[r²SCAN+rVV10+SOC] orthorhombic CoGe (cobalt monogermanide) (space group Pnma): mean atomic volume = 13 Å3/atom
[PET-MAD-S 1.6 (machine-learned potential)] rhombohedral RaNiBr6 (space group R-3m): mean atomic volume = 31 Å3/atom
[PBEsol] hexagonal Cu2Te (cuprous telluride) (space group P63/mmc): mean atomic volume = 19 Å3/atom
[r2SCAN] In3NPAs (space group P3m1), at 1 GPa: mean atomic volume = 23 Å3/atom